DFT results

When the reaction O-H* + Ru(EtCp)2 → O-Ru(EtCp)* + EtCpH (Ru(EtCp)2 = bis(ethylcyclopentadienyl)ruthenium) at a full inhibitor layer of aniline (bound by aniline + OH* → C6H6N* + H2O; 2.7 per nm²), less one molecule per cell, on amorphous TiO2 with 4.1 OH per nm² (1.46 nm² cell) is calculated with r2SCAN+rVV10 (remark: an unconfirmed saddle; one patch of a glass that a learned potential made), the transition-state Bader charge of the reacting H atom is 0.50 e, the transition-state Bader charge of the reacting Ru atom is 0.83 e and the transition-state Bader charge of the reacting C atom is -0.19 e.

We ran r2SCAN on HSE06 geometries on a defect pair of a fluorine-on-carbon substitution and a phosphorus-on-silicon substitution in 4H-CSi (4H polytype, charge +1, spin 1/2, on the hexagonal site of Si and the quasi-cubic site of C, about C1 symmetry, nucleus: Si with 4 C at 1.88 to 1.89 Å, 2.94 Å from the atom with the most spin) and found that its integrated spin magnetization in the atom's Voronoi volume is 0.027 electrons.

When an F atom (in CF2; bonded to C; one of 2 alike) of reacted CF2 (inserted into a surface Si-O bond) on dried non-crystalline SiO2 with strained, surface-exposed Si and free OH at an areal density of 1.4 nm⁻² (coverage 0.69 per nm²) is calculated with r2SCAN ΔSCF on r2SCAN+rVV10 geometries (remark: not checked against measurements; one small patch, and a learned potential made the glass; the surface is metastable, as it has a lower form; other products may be lower), the EB(F 1s) − EB(F 1s, F bonded to C in CF2 gas) is -2.68 eV, the F 1s initial-state shift vs. C-bound F in CF2(g) is -1.41 eV and the final-state term of ΔBE(F 1s) vs. gas-phase CF2 (reference F bonded to C) is -1.27 eV.

We ran transition-state theory on rev-vdW-DF2//r2SCAN+rVV10 on tetrakis(dimethylamido)hafnium adsorbed on a full inhibitor layer of 1-hexyne (bound by BuCCH → C6H9* + ½ H2; 6.3 per nm²) on bare Ru(0001) (1.57 nm² cell, gas at 10 Pa) (remark: not checked against measurements; with estimated vibrations) and found that its log10 of the equilibrium fractional coverage by the intact molecule at 250 °C, ignoring reactions is -11.0.

When the 180° domain wall on (100) in polar orthorhombic (Pca21) HfO2 (with the tetragonal pattern reversed and the polar layers in register, at -3% biaxial strain across the polar axis) is calculated with PBEsol (remark: not checked against measurements), the domain wall formation energy (DWE) is 120.7 mJ/m², the barrier for the whole wall to move one step with oxygen crossing the cation plane is 59.5 mJ/m² and the change in polarization across the wall, with oxygen crossing the cation plane is 132.5 μC/cm².

We ran harmonic transition-state theory on rev-vdW-DF2 on the reaction HCl* → Cl* + H* on Si/Ti-terminated C54-TiSi2(131) (axes a < b < c) (remark: this method missed its lab check on barriers; probably too high; no saddle, as the path falls straight to the products; a reactant or product has no intact minimum) and found that its log10 of the reverse rate constant in s⁻¹ at 300 °C, per site at unit coverages is 0.4.

We ran r2SCAN on r2SCAN+rVV10 geometries on the reaction Si-O + H2 → Si-H + H-O of one molecule with one Si-O bond in amorphous SiOCN with 11 at.% H (Si40O40N18C10H14 model) (lowest found in a search over such bonds) (remark: barely checked against measurements; the glass is a bond-switching model; probably about 0.2 eV too low, to judge by coupled cluster on molecules) and found that its transition-state energy relative to the gas-phase molecule and pristine glass is 1.80 eV.

We ran r2SCAN+rVV10 on the removal of one surface atom as NH3(g) on HF-adsorbed β-Si3N4(0001) (5.3 HF per nm², starting termination 6.0 F and 6.0 NH per nm²) (1.50 nm² cell) (remark: not checked against measurements; a rebuilt layer, which a real surface needn't reach; an upper bound) and found that its ΔE_rem (minimum over sites found, any ligands supplied by the surface) is 0.85 eV.

When B-doped wurtzite AlN with B on 8.33% of cation sites ((0001) film at +1% biaxial strain, one quasi-random Al44B4N48 cell) is calculated with LDA (remark: not checked against measurements), the static dielectric constant in the c-plane, strain-clamped is 8.58 and the κ33 (static, fixed strain) is 10.08.

We ran B2GP-PLYP-D3(BJ)//ωB97X-D3(BJ) on electron-attachment-induced AsH3 loss from gas-phase BCl3(AsH3) giving BCl3⁻ (remark: not checked against measurements) and found that its thermochemical reaction threshold ΔE(0 K) is -0.46 eV.

We ran transition-state theory on rev-vdW-DF2//r2SCAN+rVV10 on pentakis(dimethylamido)tantalum adsorbed on bare Co(0001) (0.84 nm² cell) (remark: this method missed its lab check on desorption; crowded by its periodic images) and found that its Arrhenius activation energy of molecular desorption at 250 °C is 1.16 eV, its log10 of the rate coefficient for molecular desorption in s⁻¹ at 150 °C is 4.7, its log10 of the rate coefficient for molecular desorption in s⁻¹ at 250 °C is 7.4, its log10 of the rate coefficient for molecular desorption in s⁻¹ at 350 °C is 9.2 and its log10 of the rate coefficient for molecular desorption in s⁻¹ at 450 °C is 10.4.

When NaCl-type PZr (r2SCAN structure) is calculated with LAK, the Fermi velocity averaged over the Fermi surface is 8.84 ×10⁵ m/s.

When a freestanding 0.62 nm (111) film of NiSi2 in Fm-3m (6 atomic layers, both faces Si-terminated and cut 0.78 Å above the next Ni layer, with 8 F atoms/nm² adsorbed in an ordered layer on the top face) is calculated with PBEsol on rescaled r2SCAN geometries (remark: this method missed its lab check on elements' work functions), the mean work function φ (upper and lower surfaces) is 5.99 eV.

We ran r2SCAN on an O atom (bonded to 2 Si at 1.64 to 1.68 Å and 1 Ti at 2.49 Å; 2.4 Å into the amorphous SiO2 from the electrode's outer plane) in a stack of metal-insulator-metal stack (amorphous SiO2, TiN(001) electrodes, O excess of 1.7 atoms/nm²) (remark: one small model of the interface) and found that its Bader partial charge q of oxygen (ground state) is -1.68 e and its number of electrons gained by the core-ionized atom in bands within ~1 eV of EF is 0.00.

We ran B2GP-PLYP-D3(BJ)//ωB97X-D3(BJ) on the gas-phase ion-pair formation e⁻ + GeCl(OH)2 → Ge(OH)2⁺ + Cl⁻ + e⁻ (remark: not checked against measurements) and found that its thermochemical reaction threshold ΔE(0 K) is 7.98 eV.

We ran TASK on r2SCAN geometries on hexagonal SiC (4H, P6₃mc) with 1.3×10²¹ P atoms/cm³ occupying 2.78% of the Si positions (periodic array of neutral dopants, site beside 4 C (quasi-cubic), at the undoped r2SCAN lattice, site symmetry 3m, no spin-orbit coupling) (remark: the same calculation in HSE06 missed its lab check; another form is close in energy, and other methods may prefer it) and found that its theoretical bandgap shift upon doping, measured between the host-like band edges is -0.046 eV.